DFT results

| crystal | case | method | remark | ionization potential [eV] |
|---|---|---|---|---|
| GeBrI | 2D sheet, biaxially strained in plane by +1.5% | PBE | doubtful | 6.38 |
| GaInSSe | 2D sheet | HSE06 | - | 6.55 |
| ZrSnS2Se2 | sheet | PBE | - | 6.22 |
| WS2 | sheet | r2SCAN+rVV10 | - | 5.96 |
| dibismuth triselenide | 2D sheet | PBEsol | - | 5.62 |
| In₄Te₂SeS | 2D sheet | PBEsol | doubtful | 5.21 |
| stannous selenide | 2D sheet | RPBE | - | 4.22 |
| Pt₂TiS₂Se₄ | 2D sheet | LDA | doubtful | 5.80 |
| HfSeO | sheet | HSE06@PBE | doubtful | 3.90 |
| WSe2 | sheet | r²SCAN | - | 5.31 |
| WSSe | sheet | TPSS | doubtful | 5.11 |
| GaInSe₂ | 2D sheet | HSE06@PBE | doubtful | 6.43 |
| PtZrS₄ | 2D sheet, +1% in-plane uniaxial strain perpendicular to the shortest lattice vector | LDA | - | 6.13 |
| GeBi2Te4 | sheet | PBE | doubtful | 4.63 |
| BiSbTe₃ | 2D sheet | PBE+D3(BJ) | - | 5.16 |
| germanium(II) sulfide | 2D sheet | WC | - | 4.60 |
| YLaGeI₂ | 2D sheet | PBE | doubtful | 4.84 |
| Hf₂S₂SeTe | 2D sheet | r²SCAN | - | 5.20 |
| BiSb₃S₃Te₃ | 2D sheet, biaxially strained in plane by +6% | HSE06 | doubtful | 5.53 |
| NbWReS6 | sheet | LDA | - | 5.97 |
| CdGeCl₆ | 2D sheet | LDA | - | 7.92 |
| molybdenum(IV) selenide | 2D sheet, -0.5% uniaxial strain along the shortest lattice vector | HSE03 | - | 5.62 |
| hafnium(IV) selenide | 2D sheet | PBE | - | 5.75 |
| PtSSe | 2D sheet, biaxially strained in plane by -2% | MS2 | doubtful | 6.45 |
| SnZn₂Br₆ | 2D sheet | PBE | - | 6.34 |
| MoWS₄ | 2D sheet, biaxially strained in plane by +1.5% | HSE06 | - | 6.20 |
| SnSSe | 2D sheet | PBE | - | 6.30 |
| moly disulfide | 2D sheet | LDA | - | 6.17 |
| Sn₃HfS₈ | 2D sheet, biaxially strained in plane by +1% | PBE | - | 6.89 |
| GaIn₃Te₂Se₂ | 2D sheet, -2% in-plane uniaxial strain perpendicular to the shortest lattice vector | HSE06 | doubtful | 6.11 |
| ZrHfP₂I₂ | 2D sheet | PBE | doubtful | 6.40 |
| Mo₂W₂S₅Se₃ | 2D sheet, +1.2% in-plane uniaxial strain perpendicular to the shortest lattice vector | HSE06@PBE | doubtful | 5.49 |